Simulation summary

## NbSeS [Cm], wavelength: 550, thickness: 200
r2SCAN meta-GGA results
b* (yellowness/blueness): 23
CIELAB chroma: 23
solar absorptance of a flat surface: 58 %
luminous transmittance in daylight (200 nm film): 0.0 %
hyperbolic bandwidth: 0.13 eV
polarised reflectance contrast ΔR at 550 nm: 38 points

## tetragonal BaIn<sub>4</sub> [I4/mmm]
r²SCAN+rVV10 results
E<sub>f</sub>: -0.5 eV per atom

## tetragonal B<sub>2</sub>MoO<sub>8</sub>Ti [I-4m2]
HSE06, on the structure from r²SCAN results
HSE06 electronic dielectric constant: 6.07

## orthorhombic Li<sub>2</sub>O<sub>4</sub>PbSi [Pmn2<sub>1</sub>]
r2SCAN meta-GGA results
hydrostatic charge constant (d<sub>h</sub>): 8.0 pC/N
lowest eigenvalue of the piezoelectric strain tensor d<sub>3jk</sub> (field along polar axis 3): 1.4 pC/N
largest shear piezoelectric strain constant: 4.5 pC/N
maximum thickness-shear mode (TSM) coupling k²: 0.5 %

## Ca3SiO [C2221]
HSE06 hybrid DFT results
E<sub>f</sub>: -1.5 eV per atom

## tetragonal CdInMg<sub>2</sub> [I4/mmm]
r2SCAN meta-GGA results
hyperbolic bandwidth: 0.00 eV
CIELAB chroma: 2
lightness L*: 93
CIELAB a*: -1
b* (yellowness/blueness): -1
smallest principal value of ħω_p: 8.83 eV

## tetragonal BaLi<sub>2</sub>Se<sub>4</sub>Sn [I-42m]
r2SCAN meta-GGA results
E<sub>f</sub>: -1.4 eV per atom

## tetragonal BCIrLu [P4/nmm]
a learned potential, at 300 K with vibrations, on a structure that the potential relaxed and DFT didn't results
MLIP atomic volume at room temperature with phonon contributions: 12.95 Å^3/atom